Computed values

When a 6-atom cobalt cluster on the bare (110) surface of rutile TiO2 (lowest-lying isomer found, unreacted with the support) is calculated with GGA-PBEsol (remark: the same calculation in r2SCAN+rVV10 missed its lab check; an atom lies within the surface; includes the cost of raising sunken adatoms to the surface; depends on the slab's thickness), the energy gain per atom on clustering of isolated adatoms (positive if clustering is favourable) is 0.01 eV and the energy cost of splitting off one atom as an isolated adatom is 0.03 eV.
When the surface reaction ScCl3(ads) → ScCl2(ads) + Cl(ads) on Al/Sc-terminated Al3Sc(111) initially covered with CH3 at 8.6 per nm² (simulation cell of 1.16 nm² in the surface plane) is calculated with rev-vdW-DF2 (remark: this method missed its lab check on clean surfaces' barriers; only an estimate, as no saddle converged; it binds differently on the clean surface), the ΔΔE_TS (covered − clean, each vs. gas phase) is 2.49 eV.
When the band of the bend of OH bonded to Si (mixed with the Si-O stretch of OH bonded to Si; motion of the slab's own bonds; 5 modes per cell) at the reacting site after the step O-SiMe3* + Si2Cl6 → O-Si(SiCl3)Cl2* + SiMe3Cl (earlier: SiMe3(NMe2) binds at O-H and loses NMe2 as HNMe2; SiCl3 = trichlorosilyl) on α-cristobalite SiO2(101) with a single-silanol density of 4.9 nm⁻² (lateral cell size 1.6 nm²) is calculated with rev-vdW-DF2 (remark: such values missed their lab check in r2SCAN+rVV10; the product may have lower forms), the ω_harm (intensity-weighted mean) is 862 cm-1.
We ran r²SCAN+rVV10 on SiMe3(NMe2) adsorbed on β-Si3N4(0001) with 6.0 Si-H and 6.0 NH per nm² (intact molecule, surface coverage 0.67 nm^-2) and found that its surface deformation energy is 0.01 eV, its E(adsorbate in adsorbed geometry) − E(relaxed free adsorbate) is 0.03 eV, its adsorbate-surface interaction energy E_int at the adsorbed geometry is -0.61 eV and its E_ads,nl (nonlocal dispersion part of the adsorption energy) is -0.39 eV.
We ran HISS on a missing arsenic atom near the interface of In0.5Al0.5As coherently grown on In0.5Ga0.5As(001) (5.1 Å into In0.5Al0.5As from interface 1, local environment 2 Al + 2 In) (remark: one site in one model; one charge is only metastable; includes a wider rearrangement of the stack; the same calculation in HSE06 missed its lab check) and found that its ε(-1/-2) − E_VBM, In0.5Ga0.5As is 1.48 eV.
When the TS for inward diffusion of N at Ru(10-11) (end states: most stable surface site and most stable subsurface site down to 2.15 Å, moving atom: the most weakly adsorbed of 7 N per cell (10.6 nm⁻²), others remain adsorbed) is calculated with rev-vdW-DF2 (remark: the highest saddle may be that of a move along the surface), the N local-mode frequency, lower of two normal to the migration path, host frozen is 575 cm-1 and the ν⊥(N) (higher of two modes perpendicular to the path, fixed host) is 641 cm-1.
When Br migration by the interstitial mechanism in CuAu-I ordered InGaAs2 (P-4m2) (an ordered alloy, path: the lowest for long-range travel within one plane, charge +1) is calculated with r2SCAN meta-GGA (remark: a rival form or path lies close; not checked against measurements), the ΔVm (> 0 if the migration barrier rises under compression) is 4.5 Å3, the strain derivative of the migration barrier for biaxial strain in the (001) plane (tensile positive) is -71 meV/%, the minimum strain derivative of the migration barrier over orientations, for tensile strain under uniaxial stress along [100] of the tetragonal cell is -91 meV/% and the upper limit over orientations of the change in hopping barrier per unit tensile strain, uniaxially stressed along [100] of the tetragonal cell is 21 meV/%.
We ran RPBE on the Pt-Al compound PtAl2 (Fm-3m) (fluorite phase, under isotropic tensile stress) and found that its hydrostatic stress σh (tension positive) at 0.8% average linear strain is 2.80 GPa, its hydrostatic stress σh (tension positive) at 2% average linear strain is 6.42 GPa, its hydrostatic stress σh (tension positive) at 4% average linear strain is 11.1 GPa, its hydrostatic stress σh (tension positive) at 6% average linear strain is 14.4 GPa, its hydrostatic stress σh (tension positive) at 8% average linear strain is 16.6 GPa and its hydrostatic stress σh (tension positive) at 10% average linear strain is 18.0 GPa.
We ran rev-vdW-DF2 on the reaction Ni(EtCp)2(g) + SiCl4(g) + H2(g) → NiSi(s) + 2 cyclo[C(CHCH3)CHCHCHCH](g) + 4 HCl(g) (remark: this method missed its lab check, putting depositions too far uphill) and found that its ΔE_elec of reaction is 3.38 eV, its free energy of reaction, ΔGr, at 200 °C and a partial pressure of 1 bar for each gas is 0.90 eV, its free energy of reaction, ΔGr, at 300 °C and a partial pressure of 1 bar for each gas is 0.44 eV and its free energy of reaction, ΔGr, at 400 °C and a partial pressure of 1 bar for each gas is -0.02 eV.
We ran LAK on r²SCAN geometries on an O atom (bonded to 4 In; 3.75 Å from the defect) at interstitial H (charge +1; as a hydroxyl; nearest metals In at 2.5 Å, In at 2.6 Å, In at 2.7 Å, In at 2.8 Å and In at 2.9 Å) in amorphous-phase In2O3 (remark: such values missed their lab check; a learned potential made the glass) and found that its ¹⁷O quadrupole coupling C_Q (eQV_zz/h) is 3.00 MHz.
We ran ωB97X-D3(BJ) on the ligand redistribution BBr2CH2CH3(g) + Zn(C2H5)2(g) → BBr(CH2CH3)2(g) + Zn(C2H5)Br(g) and found that its B–Br bond distance (reacting bond, first reactant) is 1.91 angstrom, its first-reactant Mayer bond order for the B–Br bond that undergoes reaction is 1.33, its Hirshfeld charge of B in the first reactant is 0.14 e, its second reactant's reacting Zn–C bond length is 1.96 angstrom, its Mayer bond order of the second reactant's reacting zinc–carbon bond is 0.97 and its Hirshfeld charge of the zinc atom in the second reactant is 0.48 e.
When HNMe2 adsorbed on graphite(0001) (intact molecule, surface coverage 0.77 nm^-2) is calculated with r²SCAN+rVV10, the closest-contact distance between adsorbate N and surface C atoms not bonded to each other is 3.27 angstrom.
We ran HSE06 hybrid DFT on C(B)–H(i) in BN (F-43m) (charge +1, spin 1/2, about C3v symmetry, nucleus: N with 4 B at 1.53 to 1.57 Å, 3.69 Å from the atom with the most spin, mean of 3 alike) and found that its p-projected spin magnetization within the atom's PAW sphere is 0.005 electrons.
When Hf(Al)–V(N) in wurtzite AlN (overall spin moment 0 μB when the defect charge is +2, 1 μB when it is +1) is calculated with DD-r²SCAN (remark: the pair isn't bound at some charges), the (2+/+) thermodynamic transition level above the valence band edge is 3.29 eV and the (2+/+) thermodynamic transition level below the conduction band edge is 3.35 eV.
We ran r²SCAN+rVV10 on a free-standing (101) slab of polar orthorhombic (Pca21) Hf0.5Zr0.5O2 with 8 cation layers (polar c axis, layer-by-layer Hf/Zr ordering, 2 adsorbed H2O per face per 37 Å² surface unit cell) (remark: not checked against measurements; it may have no barrier to the lower form; only metastable) and found that its (d_7,8 − d_bulk)/d_bulk for cation planes numbered from the +P face is -5.4 %.
We ran r²SCAN molecular dynamics on one impact of a neutral 25 eV Cl atom on bare (111) face of Cu (launched straight down at a 0 K slab, toward a spot 0.1 Å from the highest Cu atom, on a line 0.10 Å from a top Cu and 1.36 Å from another Cu 2.1 Å below the top, depths counted down from the highest host atom, negative values lying above it) (remark: one trajectory, not a mean) and found that its slab KE at t = 0.7 fs is 0.00 eV, its slab KE at t = 5.9 fs is 0.00 eV, its slab KE at t = 11 fs is 0.00 eV, its slab KE at t = 16.5 fs is 0.91 eV, its slab KE at t = 18.7 fs is 5.61 eV and its slab KE at t = 32.6 fs is 16.38 eV.
We ran r²SCAN+rVV10 on initially unpassivated silver (100) surface with oxygen adsorbed to an areal density of 18.1 atoms/nm² (lateral cell area of 1.33 nm²) (remark: a rebuilt layer, which a real surface needn't reach; the slab may be too thin) and found that its initial mean Bader charge on lifted surface Ag with 2 bonds to added O is -0.02 e, its Bader charge after modification (mean), lifted surface Ag bonded to 2 added O is 0.53 e, its mean length before the modification step of the back bonds to silver that remain intact, at a lifted surface silver atom bonded to 2 of the added oxygen atoms is 2.874 angstrom and its avg. d(Ag–Ag) of intact backbonds after modification (lifted surface Ag bound to 2 added O) is 3.069 angstrom.
We ran PBEsol on HSE06 geometries on Ga on Mg's site next to Ti on Mg's site in MgO (Fm-3m) (charge -1, spin 1, about C2v symmetry, nucleus: O with 5 Mg at 2.03 to 2.11 Å and 1 Ti at 2.20 Å, 2.2 Å from the atom with the most spin, mean of 2 alike) and found that its isotropic part of the ¹⁷O hyperfine tensor is 1.70 MHz, its uniaxial hyperfine constant b of the oxygen-17 nucleus (A∥ = a + 2b) is 2.07 MHz, its ¹⁷O NQCC is -0.55 MHz and its Voronoi spin population of the atom is 0.066 electrons.
When the gas-phase oxidative addition Ir(Me-amd)(CO) + CH3CH2I → Ir(Me-amd)(C2H5)I(CO) (Me-amd: N,N'-dimethylacetamidinate) is calculated with ωB97X-D3(BJ), the entropy of activation at 298 K and 1 bar (singlet pathway, from separated reactants) is -191.8 J/(mol K) and the zero-point energy correction to the activation enthalpy from separated reactants (singlet pathway) is -0.8 kJ/mol.
We ran ωB97M-V/SMD//B3LYP-D4 on F⁻-induced W–O bond scission in the WO3 model cluster WO2(OH)-OWO2OH in water (1 extra explicit water, etchant concentration 1 mol dm⁻³, route on which the metal binds the new group first) (remark: this method missed its lab check; includes the metal's uptake of water; the metal may hold too few waters; with so few waters the separated reactants lie too high, so the etchant seems too reactive; forms with a further bridge, which can be much lower, were left out) and found that its Gibbs energy change ΔG for forming the prereaction complex from the separated reactants at 25 °C is -62.3 kJ/mol, its ΔG at 25 °C from the separated reactants to the first transition state (W–F bond formation with hydrogen transfer) is -54.0 kJ/mol, its free energy at 25 °C of the intermediate with the bond unbroken and a new non-aqua ligand on the metal centre, relative to the isolated reactants is -101.3 kJ/mol and its relative Gibbs energy of the post-reaction complex (25 °C, separated reactants as zero) is -61.6 kJ/mol.
When a short-circuited TiN(111)/HfO2(001)/TiN(111) capacitor with a polar Pca2_1 film and Ti-terminated electrodes (8 cation planes thick, rock-salt TiN strained to fit the film, abrupt single-domain model, polarization counted from cubic fluorite, with 1/2 O removed and 1/2 F added for each outermost cation at its top interface, polarized toward the top interface) is calculated with TASK on r²SCAN+rVV10 geometries (remark: not checked against measurements), the change in electron barrier height at the top interface relative to the stoichiometric interface is -0.36 eV.
When the gas-phase reaction Ru(cyclo[CHCHCHCHN])(EtCp) + Si(NH2)4 → Ru(cyclo[CHCHCHCHN])(NH2) + Si(NH2)3(cyclo[C(CH2CH3)CHCHCHCH]) (second reactant: a molecular model of an amino group; surface modeled: silicon nitride) is calculated with ωB97M-V//ωB97X-D3(BJ), the Eckart transmission coefficient for the highest-energy transition state at 100 °C is 1, the Eckart transmission coefficient for the highest-energy transition state at 200 °C is 1, the Eckart transmission coefficient for the highest-energy transition state at 300 °C is 1 and the Eckart transmission coefficient for the highest-energy transition state at 400 °C is 1.
When an O atom (bonded to 2 In and 1 Ga; 3.94 Å from the defect) at interstitial H (charge -1; as a hydroxyl; nearest metals Ga at 2.3 Å, Ga at 2.5 Å, In at 2.6 Å, In at 3.1 Å and In at 3.2 Å) in amorphous In-Ga-Zn-O (In:Ga:Zn = 3:2:1) is calculated with r2SCAN meta-GGA (remark: such values missed their lab check; a learned potential made the glass; metals trap two of the electrons, and in HSE06 such forms are almost never as stable as charge +1; includes a lasting rearrangement of the glass), the ¹⁷O quadrupole coupling C_Q (eQV_zz/h) is 5.71 MHz and the asymmetry parameter of the nuclear quadrupole interaction is 0.15.
We ran RPBE on rescaled r²SCAN geometries on a suspended (101)-oriented film, 1.12 nm in thickness, of Cu-Al compound CuAl2 (I4/mcm) (atomic layers: 18, termination: Al on Cu (both surfaces), as-cut outer layer spacing: 0.34 Å, adsorbate: H (ordered, top surface), coverage: 4.3 atoms/nm², temperature: 300 K, current direction: [1-1-1]) (remark: not checked against measurements; for the clean film: partly reconstructed from the ideal cut) and found that its ballistic conductance ratio G/G_clean (same crystallographic direction) is 0.911.
We ran ωB97X-D3(BJ) on the gas-phase protolysis SiH(N(CH3)2)3 + HCOOH → SiH(N(CH3)2)2(OCHO) + HN(CH3)2 and found that its r(Si–O) for the bond formed in the first product is 1.71 angstrom, its first-product Mayer bond order for the newly created Si–O bond is 0.98, its Si Hirshfeld charge (first product) is 0.46 e, its length of the newly formed H–N bond in the second product is 1.01 angstrom and its H–N Mayer bond order in the second product (new bond) is 0.98.
When an O atom (of a hydroxyl; neighbours Zn at 1.96 Å (which has 4 O), Zn at 2.04 Å (4 O), Zn at 2.12 Å (4 O); H at 0.979 Å; 0.98 Å from the defect) at interstitial H (charge +1; as a hydroxyl; nearest metals Zn at 2.4 Å, Zn at 2.4 Å, Zn at 2.6 Å, Ga at 2.7 Å and Zn at 2.7 Å) in a-GaZnO (Ga:Zn = 1:1) is calculated with HSE06 ΔSCF on r²SCAN geometries (remark: a learned potential made the glass; includes a lasting rearrangement of the glass; without the cell's charged background, about 0.2 eV higher per unit of positive charge), the O 1s core-level binding energy shift relative to the O average in the defect-free film is 1.54 eV.
When a Si vacancy with added H near the interface of HfO2 on Si(001) (interface 1 (HfO2 on the upper Si(001) face), 3.1 Å into the Si) is calculated with r2SCAN meta-GGA (remark: one site in one model; includes a wider rearrangement of the stack; not checked against measurements), the BE vs. interstitial H at depth 7.9 Å in Si (EF at Si CB edge, positive = bound) is 2.19 eV.
We ran binary-encounter-Bethe (BEB) theory on G0W0 levels//ωB97X-D3(BJ) on gaseous thiophene (remark: not checked against measurements) and found that its electron impact energy at maximum σ_ion is 69 eV.
When W(Hf)–V(Hf) in monoclinic HfO2 (charge -3, spin 1/2, about C1 symmetry, nucleus: O with 1 W at 1.81 Å and 1 Hf at 2.06 Å, 1.81 Å from the atom with the most spin) is calculated with DD-PBE0 on HSE06 geometries, the isotropic part of the ¹⁷O hyperfine tensor is 2.44 MHz, the uniaxial hyperfine constant b of the oxygen-17 nucleus (A∥ = a + 2b) is 2.67 MHz, the ¹⁷O NQCC is 2.69 MHz and the Voronoi spin population of the atom is 0.002 electrons.
We ran PBE0-D3(BJ)//ωB97X-D3(BJ) on the product complex of the gas-phase reaction Zr(N(CH3)2)4 + C6H5OH → Zr(OC6H5)(N(CH3)2)3 + HN(CH3)2 (singlet; second reactant: a molecular model of a phenolic hydroxyl; surface modeled: an oxidised carbon mask, or a resist) (remark: not checked against measurements) and found that its H − H(separated reactants) at 298 K is -145.2 kJ/mol.
When the gas-phase abstraction reaction of O atoms with Al(CH3)2Cl to give Al(CH2)(CH3)Cl and OH is calculated with ωB97X-D3(BJ), the entropy of activation at 298 K and 1 bar relative to the separated reactants on the triplet path is -118.4 J/(mol K) and the zero-point energy contribution to the activation enthalpy relative to the separated reactants on the triplet pathway is -13.9 kJ/mol.
We ran r²SCAN+rVV10 on adsorbed Sb cluster of size n = 3 on Al(111) (lowest-lying isomer found, unreacted with the support) (remark: this method missed its lab check) and found that its energy gain per atom on clustering of isolated adatoms (positive if clustering is favourable) is -0.17 eV, its energy cost of splitting off one atom as an isolated adatom is -0.20 eV and its binding energy per atom relative to free atoms (positive = bound) is 3.09 eV.